[PET-OMAD-S (machine-learned potential)] Ag₂Al₂SeS₃ (C2/m): E_form = -0.59 eV atom⁻¹
[r²SCAN] CaCu2Se2 (P-3m1): mass density = 5.516 g/cm^3, average nearest-neighbour interatomic distance = 2.575 angstrom, a = 4.080 angstrom, lattice constant c = 6.787 angstrom, ⟨dNN⟩ (Cu site, 7-fold coordination) = 2.662 angstrom
[r2SCAN+rVV10] Sn₂PtS₆ (P3̄m1): E_form = -0.55 eV atom⁻¹
[GGA-PBEsol] cubic perovskite barium bismuth oxide: E_form = -1.91 eV atom⁻¹
[MACE-MPA-0 (machine-learned potential)] TaRuFeAl (F-43m): arithmetic mean of the Voigt and Reuss shear moduli = 126.0 GPa, modulus of elasticity (Hill average) = 326.1 GPa, C11 = 429.6 GPa, C12 = 181.7 GPa, C44 = 127.3 GPa, Voigt-Reuss-Hill Poisson ratio ν_VRH = 0.294
[GGA-PBEsol] Cd₂Hg₃ZnS₆ (P3m1) (remark: without LO-TO splitting): maximum zone-center phonon frequency (no LO-TO splitting) = 316 cm⁻¹
[PET-OMat-S (machine-learned potential)] 9R-zinc(II) sulfide (R3m): C44 = 30.65 GPa, Voigt-Reuss-Hill Poisson ratio ν_VRH = 0.290, longitudinal acoustic velocity (polycrystalline average) = 5.442 km/s, aggregate shear-wave velocity VS = 2.957 km/s, θD from elastic constants = 360.5 K [observed: ZnS (phase not stated): Debye temperature 336 K; ZnS (sphalerite, F-43m): Poisson's ratio 0.29 (CVD material), transverse speed of sound 2.56 km/s; ZnS (β, F-43m): longitudinal speed of sound 5.51 km/s]
[SevenNet-l3i5 (machine-learned potential)] Ca₂Ni₃Ga (R3̄m): B0 = 87 GPa
[MACE-MPA-0 (machine-learned potential)] Ti₇Si₄ (R3̄m) (remark: without LO-TO splitting): maximum zone-center phonon frequency (no LO-TO splitting) = 399 cm⁻¹
[GGA-PBEsol] TaCu (P4/mmm): mean atomic volume = 14.6 Å³ per atom
[LDA] D03-ordered triiron aluminide: mean density of states in a window of roughly ±0.2 eV centred on EF = 1.190 states/eV per atom, avg. Fermi velocity vF = 1.838 10⁵ m/s, spin polarization near the Fermi level = 10.67 %, maximum local spin moment = 2.179 μB, MAE per atom (> 0 for easy axis) = 0.000 meV per atom, uniaxial magnetocrystalline anisotropy constant Ku (positive for easy axis) = 0.000 MJ/m³ [observed: ordered moment 2.14 μB (D03, for Fe, the other Fe site, not Fe1), magnetic anisotropy constant -0.008 MJ/m³ (Fe3Al-type ordered, 298 K, K1, annealed, ordered)]
[SevenNet-l3i5 (machine-learned potential)] MnPtZn2 (I4/mmm), at 3 GPa: arithmetic mean of the Voigt and Reuss shear moduli = 41.94 GPa, modulus of elasticity (Hill average) = 114.8 GPa, C11 = 195.0 GPa, C12 = 109.2 GPa, C13 = 136.6 GPa, C33 = 155.1 GPa
[HSE03] Co3Pd2Pt3 (P3m1): magnetic moment = 1.01 Bohr magnetons per atom
[GGA-PBEsol] Rb₂AgBiBr₆ (Fm3̄m), +2% [111] uniaxial strain: strain-induced change in total energy = 0.681 meV per atom, stress along the uniaxial loading direction (positive for tension) = 0.332 GPa
[HISS] SnFeH (Pmma): magnetic moment = 0.70 Bohr magnetons per atom
[r²SCAN] Y4TiP5 (I4/m): mean atomic volume = 21.3 Å³ per atom
[GAM] Sn₄N (Cmce) (remark: doubtful: it includes the strain energy of another functional's geometry): E_form = 0.45 eV atom⁻¹
[HSE] K₂Li₂HfSe₄ (C2/m): mean atomic volume = 24.4 Å³ per atom
[GGA-PBEsol] Ru₈Si (I4/mmm), +1.2% [110] uniaxial strain: mean atomic volume = 13.4 Å³ per atom
[MACE-MPA-0 (machine-learned potential)] In₂Ga₃P₅ (Imm2), ε_biax = -0.8% in the (100) plane: mean atomic volume = 22.9 Å³ per atom
[evGW0@r2SCAN] SiSe2 (P21/c): computed E_gap = 4.02 eV [observed: SiSe2 (phase not stated): band gap 2.4 eV]
[EAM (force field)] Co₃Cu₇ (C2/m) (remark: without LO-TO splitting): maximum zone-center phonon frequency (no LO-TO splitting) = 292 cm⁻¹
[rMS-RPBEl] GdCr₂Ge₂ (I4/mmm), in the NpCr₂Ge₂ lattice: mean density of states in a window of roughly ±0.2 eV centred on EF = 0.421 states/eV per atom, spin polarization near the Fermi level = -13.84 %, maximum local spin moment = 6.884 μB
[HSE] TlSbF6 (R-3m), started as R-3m: B0 = 15 GPa